TaWMo₂S₈ [Pmm2, No. 25] / r2SCAN / electronic density of states near the Fermi level (within about 0.4 eV) 0.253 states/eV per atom
TiNbO₄ [Cmmm, No. 65] / MACE-MPA-0 (machine-learned potential) / cell volume per atom 11.5 Å3/atom
NbNiSi [F-43m, No. 216], (110) slab, 7.9 Å film / LDA / average distance from each atom to its closest neighbor 2.348 Å / film thickness t from the outermost nuclear positions 6.116 Å / shortest interatomic distance 2.282 Å
Na3ClI2 [P-3m1], (11-20) surface, 4.4 Å film / HSE06 / calculated lowest direct band-gap energy E_dir 4.625 eV
NdRh₂Si₂ [I4/mmm, No. 139] / PBE / electronic density of states near the Fermi level (within about 0.2 eV) 0.471 states/eV per atom
TaS₂ [R-3m, No. 166], sheet, 2 layers / PBE+D3(BJ) / calculated VBM–CBM gap 0.00 eV
Ag3O4 [P21/c], (010) surface, 4.6 Å film / r2SCAN+D3(BJ) / calculated VBM–CBM gap 0.00 eV
cubic perovskite CsCdF3 [Pm-3m], neutral Cd vacancy, 40-atom cell / HSE06+D3(BJ) (remark: doubtful) / calculated largest gap near EF 4.963 eV
Lu2TaNbO8 [P2] / mBJ / calculated VBM–CBM gap 4.58 eV
Sc₃Ta₃Cd₂ [P-4m2, No. 115], niobium dopant on a tantalum site (next to 4 Cd, 4 Sc and 4 Ta), 1 in 12 / PET-MAD-S 1.6 (machine-learned potential) / substitution energy E_sub -0.06 eV
VNbS₄ [Cmmm, No. 65], (010) slab, 8.3 Å film / PET-OMAD-S (machine-learned potential) / surface energy σ 0.37 J/m²
FeCoNi [I4mm, No. 107], (100) slab, 4.9 Å film / PBEsol / electron work function 4.55 eV
CaCuP [P6₃/mmc, No. 194], sulfur dopant on a phosphorus site, 1 in 8 / SevenNet-0 (machine-learned potential) / substitution energy E_sub -0.56 eV
In₂GaP₂Sb [P3m1, No. 156], (11-20) slab, 4.3 Å film / PBE / average distance from each atom to its closest neighbor 2.484 Å / film thickness t from the outermost nuclear positions 3.292 Å / shortest interatomic distance 2.318 Å
GaAl₅N₆ [Cm, No. 8], oxygen dopant on a nitrogen site (site 2 of 6), 1 in 18 / SevenNet-l3i5 (machine-learned potential) / substitution energy E_sub -1.41 eV
wurtzite BN, (11-20) slab, 5.1 Å film / PBEsol / electron affinity 2.78 eV; vs measured: BN (cubic, F-43m): electron affinity -0.3 eV